Calculated properties

[RPBE//rev-vdW-DF2] reaction Cu(P(CH3)3)(acac)* → Cu(CH3C(O)CHC(CH2)O)(P(CH3)3)* + H* on Al-terminated θ-CuAl2(001) precovered with 15.9 Al per nm², 1.83 nm² cell, acac: acetylacetonate (remark: the surface itself rearranges): apparent activation barrier, referenced to the gas-phase reactant = 0.35 eV
[rev-vdW-DF2] reaction Ru(cymene)(tmm)* → Ru(tmm)* + cymene* on Ru(0001) precovered with 7.5 O per nm², 1.59 nm² cell, cymene: p-cymene, tmm: trimethylenemethane (remark: this method missed its lab check on clean surfaces' barriers; the path may rise further; any barrier to entering the layer is left out; only an estimate, as no saddle converged): apparent activation barrier, referenced to the gas-phase reactant = 0.12 eV
[rev-vdW-DF2] the reaction Rh(C2H4)2(acac)* → Rh(C2H4)2* + acac* on Rh(111) precovered with 11.4 Al per nm², 1.57 nm² cell, acac: acetylacetonate (remark: this method missed its lab check on clean surfaces' barriers; the layer has a lower arrangement that the search missed; the surface itself rearranges; the search may have missed a lower arrangement of the layer): apparent activation barrier, referenced to the gas-phase reactant = -4.17 eV
[optB88-vdW//rev-vdW-DF2] Ru(CO)5* → Ru(CO)4* + CO* on Al-terminated RuAl(100) with 6.2 CO nm⁻² preadsorbed, 1.61 nm² surface supercell (remark: the same calculation in rev-vdW-DF2 missed its lab check on clean surfaces' barriers; any barrier to entering the layer is left out): apparent activation barrier, referenced to the gas-phase reactant = -2.09 eV
[RPBE//rev-vdW-DF2] the reaction MoF5* → MoF4* + F* on Mo(110) precovered with 10.7 NH per nm², 1.12 nm² cell (remark: the barrier may be too high, as the path starts above the reactants' lowest state; the saddle has no imaginary mode on a rigid slab; the layer rearranges into a higher form than its reference, and a lower one may exist): apparent activation barrier, referenced to the gas-phase reactant = -0.30 eV, ΔE_TS relative to the clean surface (gas-phase reference for both) = 2.19 eV
[optB88-vdW//rev-vdW-DF2] reaction Pt(CH3)2(CO)2* → Pt(CH3)2(CO)* + CO* on Si-terminated PtSi(011) (axes b < a < c) precovered with 2.5 H per nm², 1.58 nm² surface supercell (remark: the same calculation in rev-vdW-DF2 missed its lab check on clean surfaces' barriers; only an estimate, as no saddle converged): apparent activation barrier, referenced to the gas-phase reactant = -0.93 eV, ΔE_TS relative to the clean surface (gas-phase reference for both) = -0.11 eV
[RPBE//rev-vdW-DF2] elementary step Co(CO)3(NO)* → Co(CO)2(NO)* + CO* over the Co/Si termination of CoSi(100) after deposition of 20.5 Co atoms per nm², 1.17 nm² surface supercell: apparent activation barrier, referenced to the gas-phase reactant = -1.29 eV
[RPBE//rev-vdW-DF2] surface reaction CH3CH(CH3)CH3* → CH3CH(CH2)CH3* + H* over η2-CuAl(001) (Al/Cu termination, b < c < a setting): apparent activation barrier, referenced to the gas-phase reactant = 1.81 eV
[optB88-vdW//rev-vdW-DF2] elementary step MoO2Cl2* → MoO2Cl* + Cl* on the Si termination of Mo3Si(110) at 17.7 nm⁻² Mo precoverage, 1.35 nm² surface supercell (remark: the same calculation in rev-vdW-DF2 missed its lab check on clean surfaces' barriers): apparent activation barrier, referenced to the gas-phase reactant = -7.27 eV
[r2SCAN+rVV10//rev-vdW-DF2] the reaction SiH2I2* → SiH2I* + I* on Ni/Si-terminated NiSi(111) precovered with 5.2 I per nm², 1.16 nm² cell (remark: the same calculation in rev-vdW-DF2 missed its lab check on clean surfaces' barriers; the surface itself rearranges): apparent activation barrier, referenced to the gas-phase reactant = 1.25 eV
[RPBE//rev-vdW-DF2] the reaction SiH3Cl* → SiH2Cl* + H* on Si-terminated C54-TiSi2(111) precovered with 3.9 (Cp) per nm², 1.82 nm² cell (remark: the layer has a lower arrangement that the search missed; the barrier may be too high, as the path starts above the reactants' lowest state; the path may rise further; only an estimate, as no saddle converged): apparent activation barrier, referenced to the gas-phase reactant = 1.28 eV
[RPBE//rev-vdW-DF2] the reaction W(CH3)6* → W(CH2)(CH3)5* + H* on Si-terminated tetragonal WSi2(112) precovered with 7.2 H per nm², 1.24 nm² cell (remark: any barrier to entering the layer is left out; only an estimate, as no saddle converged): apparent activation barrier, referenced to the gas-phase reactant = 1.45 eV